Computed values

Calculations on intermetallic PtAg5 (No. 65) with SevenNet-l3i5 (machine-learned potential) (remark: without LO-TO splitting) yield a highest-frequency Γ mode without LO–TO splitting of 160 cm⁻¹.